First-principles data

| crystal | space group | system | functional | remark | result |
|---|---|---|---|---|---|
| (0001) surface of β-Si₃N₄ covered by 6.0 NH₂ and 6.0 NH per nm² | - | reaction N-AlMe2* + NH3 → N-AlMe(NH2)* + CH4 (co-reactant's ligand exchange; following N-H* + AlMe3 → N-AlMe2* + CH4; the grafted Al is bonded to one N and two NH2 of the surface), 1.50 nm² cell | r2SCAN+rVV10 | this method missed its lab check on barriers | ΔE‡ (from the adsorbed state) 1.67 eV; apparent activation energy (TS relative to the separated reactants) 1.26 eV; reverse activation barrier measured from the adsorbed final state 2.29 eV |
| bare Ru(0001) | - | dicarbonyl(cyclopentadienyl)(ethyl)ruthenium adsorbed on a full inhibitor layer of aniline (bound by aniline → C6H6N* + ½ H2; 1.9 per nm²), less one molecule per cell,, 1.57 nm² cell | r2SCAN+rVV10 | - | shortest distance from the molecule's C to the surface's Ru 1.92 Å; Δz of the precursor's Ru from the undisturbed layer's top heavy atom, positive above it 0.3 Å; Bader charge of the adsorbate -1.03 e |
| tetragonal P42/nmc Hf₀.₅Zr₀.₅O₂ with Ti substituting 9.38% of the cations | - | stress-free, one quasi-random Zr15Hf14Ti3O64 cell | HSE06 on r2SCAN+rVV10 geometries | not checked against measurements | calculated E_gap (counting any defect levels) 5.1 eV |
| reaction Ru(Me-amd)(CO)* → Ru(Me-amd)* + CO* on Ru/Si-terminated CsCl-type RuSi(110) | - | Me-amd: N,N'-dimethylacetamidinate | rev-vdW-DF2 | this method missed its lab check | forward activation barrier from the adsorbed reactant 0.91 eV |
| m-zirconia | - | Fᵢ–Hᵢ complex, charge +1, spin 1/2, about C1 symmetry, nucleus: H with 1 O at 0.97 Å and 1 Zr at 2.42 Å, part of the defect, 4.41 Å from the atom with the most spin | HSE | - | A_iso(¹H) 0.08 MHz; axial component b of the ¹H hyperfine tensor (with A∥ = a + 2b) 0.82 MHz; net spin within the atom's Voronoi cell 0.000 electrons |
| clean Cu(110) surface after uptake of 11.2 N atoms/nm² | - | reaction NH3(g) → N(surface) + 3/2 H2(g), 0.72 nm² cell | rev-vdW-DF2//r2SCAN+rVV10 | r2SCAN+rVV10 missed its lab check; a rebuilt layer, which a real surface needn't reach | average reaction energy from zero to this coverage 1.57 eV |
| polar orthorhombic (Pca21) ZrO2 with Ge on 9.38% of the cation sites | - | stress-free, one quasi-random Zr29Ge3O64 cell | r2SCAN+rVV10 | the polar phase is strongly distorted | mean Bader charge on Ge atoms 2.53 e; mean Bader charge on Zr atoms 2.69 e; mean Bader charge on O atoms -1.34 e |
| titanium trialuminide (TiAl₃) | I4/mmm | Clᵢ center, under 1 bar each of HCl and H2, if no compound forms | RPBE on rescaled r2SCAN geometries | not checked against measurements | log10 of the equilibrium concentration of dissolved Cl in atoms per host atom at 100 °C -69.0; log10 of the equilibrium concentration of dissolved Cl in atoms per host atom at 400 °C -40.6; log10 of the equilibrium concentration of dissolved Cl in atoms per host atom at 800 °C -27.3 |